* monoclinic BaNb(PO<sub>4</sub>)<sub>2</sub> (space group C2/m, no. 12): r2SCAN and HSE06 static permittivity 11.2